Calculated properties

DFT (r2SCAN) run on CaO7Sb3 [P21/c], spin-paired calculation finished: computed band-gap energy = 0.0 eV
strained cells' stresses (r²SCAN) run on AgInSe3Zn [Cm] finished: longitudinal elastic modulus (AMSET input) = 79 GPa
Boltzmann equation in PET-OMat, on a structure that the potential relaxed and DFT didn't run on cobalt thiogallate [I-4], temperature: 300, grain: 50 (remark: without scattering by spins) finished: phononic thermal conductivity κ_ph parallel to the crystallographic b axis at 300 K from the BTE with a machine learning potential (MLP) = 11.22 W/mK, lattice thermal conductivity along the c axis at 300 K (BTE, MLIP) = 14.58 W/mK, average lattice thermal conductivity at 300 K for a grain size of 50 nm (BTE, machine-learning potential) = 4.14 W/mK
DFT (r2SCAN) run on B3MnNb [Cmcm] finished: ΔH_f = -0.6 eV/atom
anisotropic Eliashberg theory in r²SCAN run on Nb7Rh [R-3m] finished: anisotropic Eliashberg Tc with the r2SCAN functional (incl. SOC correction, if any) = 1.1 K
DFT (r2SCAN) run on Bi6SeO12 [R-3], (21-31) surface finished: γ_surf = 0.4 J/m²
r²SCAN+DMFT at 600 K with a fixed double counting, paramagnetic, from the conductivity under 0.5 eV run on AlCo2Mn [Fm-3m], double counting: fixed, bands: r2scan, kelvin: 600, wavelength: 5000 finished: ħω_p (DMFT, σ(ω) integrated from 0 to 0.5 eV) = 3.11 eV
r²SCAN, with independent particles run on Ag4Cu5 [I4/mmm] finished: imaginary refractive index k of the film at 248 nm = 1.71, 248 nm refractive index (RI) of the film = 1.38
r²SCANh run on AgLaO2 [R-3m] finished: computed min. direct gap = 4.15 eV, bandgap calculated with spin–orbit coupling (SOC) = 3.99 eV, density = 5.97 g/cm³, signed distance to the hull of all other phases (positive above) = -1 meV/atom
r²SCAN+rVV10 run on SrPdSnSb [Cmcm] finished: ΔH_f = -0.8 eV/atom
at 0 K, r²SCAN run on PHS2 [Pna21] finished: largest linear electro-optic coefficient at constant strain = 2.18 pm/V, largest clamped electro-optic figure of merit n³r/ε with ε along the field = 4.13 pm/V, maximum clamped electro-optic figure of merit n³r = 17.8 pm/V
r²SCAN+rVV10 run on Dy4SnTe3 [R-3m] finished: bulk modulus = 65 GPa
DFT (r2SCAN) run on P3W2 [C2/m] finished: ΔH_f = -0.4 eV/atom
Boltzmann equation in r²SCAN+U+rVV10, with Br's mass set to 35.5 run on Br6Sr2V [C2/m], temperature: 300, mass of: Br, mass: 35.5 finished: lattice thermal conductivity anisotropy ratio κ_max/κ_min at 300 K (BTE, r2SCAN+U, one element's mass changed) = 2.58, mean relative phonon linewidth at 300 K (BTE, r2SCAN+U, one element's mass changed) = 2.10 %, fraction of κ_L due to wave-like tunneling at 300 K from the r2SCAN+U Boltzmann transport equation with one element's atomic mass altered = 5.00 %, τ_4ph⁻¹/τ_tot⁻¹ of heat-carrying modes (300 K, BTE, r²SCAN+U, modified mass for one element) = 10.0 %, phonon mean free path at 50% cumulative lattice thermal conductivity at 300 K (BTE, r2SCAN+U, one element's mass changed) = 24.7 nm
r²SCAN, Reuss's bound at 300 K run on Mg2S2SeZn [Cmc21] finished: Reuss bulk modulus K_R at 300 K (r2SCAN) = 59.7 GPa
r²SCAN+U run on Ca3O12Ti5 [R-3c] (remark: the magnetic order is undecided) finished: largest atomic magnetic moment = 0.69 μ_B, net magnetization = 0.00 T, FM stabilisation energy against the most favourable competing order = -1 meV per magnetic atom